Calculated properties

When IrAl(110) / SiO2(0001) α-quartz (O-terminated) coincidence interface containing interstitial B (one solute atom per 1.27 nm², matched at 10:6 surface cells, rotated by 0°, SiO2 strained by 1.4% and -0.6%) is calculated with r²SCAN (remark: not checked against measurements; an idealized interface, with no sites tried inside the SiO2; the partner has distorted; the host has moments that may be an artifact; the conductor would break within itself first; the fracture surfaces are metastable; the bare oxygen-rich face may have a lower form), the E_seg,FS (interstitial site in bulk IrAl, solute on the IrAl fracture surface, negative if favourable) is -5.25 eV.